Calculated properties

[DFT-r2SCAN] CuOPU in P4/nmm, no. 129: theoretical VBM–CBM gap = 0.00 eV
[r2SCANh] BGaS4Zn in I-4, no. 82: theoretical VBM–CBM gap = 3.03 eV